Simulation summary

Task: estimate the transition-state theory on rev-vdW-DF2//r2SCAN+rVV10 (no better than guessing on published processes) result for the initial uptake of B2H6 with no inhibitor on clean germanium (100) with p(2×2) buckled dimers versus amorphous SiO₂ with OH groups at a density of 4.1 nm⁻² (10 Pa precursor partial pressure) (remark: this method missed its lab check on sticking probabilities; first steps on ideal surfaces, not a film's selectivity; one patch of a glass that a learned potential made; the limits are for a further step that takes 1 s or no time; the slab has a lower form; this approach missed its lab check on selectivity).
Answer: lower limit of log₁₀[r_uptake(bare Ge)/r_uptake(SiO₂)] at 400 °C -1.1, lower limit of log₁₀[r_uptake(bare Ge)/r_uptake(SiO₂)] at 500 °C -2.5, lower limit of log₁₀[r_uptake(bare Ge)/r_uptake(SiO₂)] at 600 °C -3.6, upper bound on log10 of the ratio of the uptake rate on bare Ge to that on SiO₂ at 400 °C 3.2, upper bound on log10 of the ratio of the uptake rate on bare Ge to that on SiO₂ at 500 °C 2.9 and upper bound on log10 of the ratio of the uptake rate on bare Ge to that on SiO₂ at 600 °C 2.7